We ran PBEsol on Rb4CrS4 (P-43m) (remark: doubtful) and found that its CBM effective mass is 1.55 m_e.
We ran PBE on YScIn2N4 (Cm) (+4.5% shear strain between [001] and [010]) and found that its CBM effective mass is 0.15 m_e.
We ran TPSS on MgScGaO₄ (R3m, rhombohedral) (+4.5% axial strain along [0001] at fixed cross-section) and found that its CBM effective mass is 0.38 m_e.
We ran PBEsol on Zn5S4Se (I-4m2) (+2.4% biaxial strain in the (001) plane, other dimensions held) and found that its CBM effective mass is 0.14 m_e.
When Hf₂ZrSiO₈ (I4̄m2, tetragonal) is calculated with LAK, the CBM effective mass is 0.63 m_e.
We ran PBEsol on Bi₂FeAlO₆ (R3, rhombohedral) (+4.5% [11̄00]/[0001] shear strain) (remark: doubtful) and found that its CBM effective mass is 5.49 m_e.
We ran PBE on KScBr₄ (Cmmm, orthorhombic) (+1.5% [001]/[100] shear strain) (remark: doubtful) and found that its CBM effective mass is 1.83 m_e.
We ran LDA on Cs2LiIrC6N6 (Fm-3m) and found that its CBM effective mass is 0.54 m_e.
We ran LDA on AlB₇N₈ (Cm, monoclinic) (at a pressure of 4 GPa) (remark: doubtful) and found that its CBM effective mass is 0.92 m_e.
We ran PBE on Pb₂HfZrO₆ (P4mm, tetragonal) ((100) biaxial strain, ε = +2%) and found that its CBM effective mass is 0.33 m_e.
When yttrium tantalate (YTaO₄) (Cmmm, orthorhombic) is calculated with r²SCAN (remark: doubtful), the CBM effective mass is 0.89 m_e.
When Pb₃CdS₄ (R3̄m, rhombohedral) is calculated with LDA (remark: doubtful), the CBM effective mass is 0.23 m_e.